Calculated properties

Compound & Case & Functional & Remark & ⁶⁹Ga A-tensor eigenvalue of least magnitude [MHz] & Middle principal value of A(⁶⁹Ga) by magnitude [MHz] & ⁶⁹Ga principal hyperfine coupling constant (largest in magnitude) [MHz] \\
\hline
beta-gallium sesquioxide & Be atom occupying a Ga lattice site next to a C atom occupying an O lattice site, charge 0, spin 1/2, on the Ga site with 4 O at a mean 1.84 Å and the O site with 3 Ga at a mean 1.87 Å, about C1 symmetry, nucleus: Ga with 3 O at 1.83 to 1.89 Å and 1 C at 1.96 Å, 1.96 Å from the atom with the most spin & HSE06 & this charge is never the stable one; the isotropic part lacks core polarization & -21.5 & -51.8 & -56.3 \\